Calculated properties

MGGAC run on rhombohedral Al5 As2 P2 Sb1 (R3m, #160) finished: computed largest energy gap near the Fermi level = 1.055 eV, computed E_LUMO − E_HOMO = 1.055 eV